With r2SCAN on HSE06 geometries, we obtain for Al on Si's site next to B on C's site in 4H-SiC in P63mc (4H polytype, charge -1, spin 1/2, on the hexagonal site of Si and the quasi-cubic site of C, about Cs symmetry, nucleus: Si with 3 C at 1.89 to 1.91 Å and 1 B at 1.91 Å, 1.91 Å from the atom with the most spin, mean of 2 alike) (remark: the isotropic part lacks core polarization) a ²⁹Si isotropic hf coupling (A_xx + A_yy + A_zz)/3 of 17.9 MHz and an axial spin-dipolar term b of the ²⁹Si A-tensor (A∥ = a_iso + 2b) of -2.12 MHz.